DFT results

Crystal  Case  Functional  Remark  Spin moment change Δms of the FM slab on coating [μB per molecule]
bare (0001)-oriented cobalt surface  ordered monolayer of the alkyne C8H6 (R-C≡CH → RCC* + ½ H2, R = phenyl), molecular coverage 4.76 nm⁻², 2 per periodic cell  r2SCAN+rVV10 on rev-vdW-DF2 geometries  not checked against measurements; uncertain by about 0.2 μB  -0.7